At the HSE06 level, Ta on Hf's site in free-standing monolayer 1T-HfS2 shows a most stable charge with Fermi level in mid gap of 1 e, a highest stable charge of 1 e and a lowest stable charge of -1 e. According to ωB97M-V//r²SCAN+rVV10, the reaction W(CO)6 → W(CO)5* + CO on amorphous SiO2 film surface with an areal OH density of 4.1/nm² (A = 1.45 nm² per cell) (remark: r2SCAN+rVV10 missed its lab check on barriers; one patch of a glass that a learned potential made; the slab has a lower form) has an activation barrier (from the adsorbed state) of 1.20 eV and a transition-state energy (relative to the separated reactants) of 0.41 eV. According to ωB97M-V/SMD//B3LYP-D4, the intermediate in the aqueous cleavage of the Si-O bond of Si(NHSiH3)2(OH)-OSiH3 (a cluster model of silicon oxynitride) by water (3 further explicit waters, in pure water, associative path; at this point: adduct) has a Si-O Wiberg bond order (bond to the leaving group) of 0.50, an intrinsic atomic orbital charge on the central Si of 1.78 e and an intrinsic atomic orbital charge on the leaving O of -1.02 e. At the transition-state theory on optB88-vdW//r²SCAN+rVV10 level, the reaction BCl3 → BCl2* + Cl* (opening one of the surface's Si-Si bonds) on Si(100)-(2×1):H with one H per dimer atom (1.18 nm² supercell, gas pressure 10 Pa) (remark: r2SCAN+rVV10 missed its lab check on sticking probabilities; with estimated vibrations) shows a log10 of the rate constant of the reaction from the adsorbed state in s⁻¹ (250 °C) of -5.4. At the HSE06 level, TiIrGe (Pnma, #62) (r2SCAN-relaxed structure, b < a < c) shows a mean Fermi velocity of 3.00 ×10⁵ m/s. According to B2GP-PLYP-D3(BJ)//ωB97X-D3(BJ), the unimolecular gas-phase decomposition of Ni(OH)2 to Ni(OH) + OH (remark: not checked against measurements; spin-contaminated; an electronic state is unsure) has a bond dissociation energy at 0 K of 4.43 eV. According to optB88-vdW//rev-vdW-DF2, Ru(dmbd) adsorbed on Ru(10-15) (dmbd: 2,3-dimethylbutadiene) (remark: the same calculation in rev-vdW-DF2 missed its lab check) has a formation energy (against Ru(s), CH4(g) and H2(g)) of 3.27 eV. At the B2GP-PLYP-D3(BJ)//ωB97X-D3(BJ) level, the gas-phase dissociative electron attachment e⁻ + NClBr2 → NBr2⁻ (as loosely held pieces) + Cl (remark: not checked against measurements) shows a thermochemical threshold energy at 0 K of -0.75 eV. At the binary-encounter-Bethe (BEB) theory on Hartree-Fock orbitals with an ωB97M-V threshold level, gaseous Ru(NMe2) (name: (dimethylamido)ruthenium) (remark: not checked against measurements; its ionization threshold is unsure; Hartree-Fock's electronic state may differ from DFT's) shows an electron-impact ionization rate coefficient (Maxwellian electrons, kT = 2 eV) of 1.1e-15 m³/s, an electron-impact ionization rate coefficient (Maxwellian electrons, kT = 3 eV) of 5.9e-15 m³/s, an electron-impact ionization rate coefficient (Maxwellian electrons, kT = 5 eV) of 2.8e-14 m³/s and an electron-impact ionization rate coefficient (Maxwellian electrons, kT = 10 eV) of 1.2e-13 m³/s. According to ωB97M-V//r²SCAN+rVV10, the reaction SiMe3(NMe2) → SiMe3* + NMe2* (dissociative adsorption) on β-Ga2O3(010), bare (A = 1.37 nm² per surface cell) (remark: not checked against measurements) has an adsorption energy before reaction (negative if bound) of -2.11 eV and a reaction energy (from the separated reactants to the product) of -3.60 eV. According to r2SCAN, an O atom (bonded to 2 In and 2 Zn; 3.42 Å from the defect) at an O vacancy holding one H (charge -1; as H on metal; the missing O was bonded to 2 In and 2 Zn; nearest metals In at 1.6 Å, In at 1.9 Å, In at 2.5 Å, Zn at 2.5 Å and Zn at 2.8 Å) in amorphous InGaZnO_x (In/Ga/Zn molar ratio 5/1/6) (remark: not checked against measurements; a learned potential made the glass; it may ionize in a larger cell; metals trap two of the electrons, and in HSE06 such forms are almost never as stable as charge +1; includes a lasting rearrangement of the glass; without the cell's charged background, about 0.2 eV higher per unit of positive charge; with the core hole its sign may differ) has an initial-state O 1s binding-energy shift (relative to its element's mean in the defect-free film) of 0.10 eV and an initial-state O 1s binding-energy shift (relative to the same atom without the defect) of -0.05 eV. According to ωB97M-V//ωB97X-D3(BJ), the reaction NiCl(OH)(g) + e⁻ → Ni(OH)(g) + Cl⁻(g) (remark: not checked against measurements) has a thermochemical threshold energy at 0 K of 0.61 eV.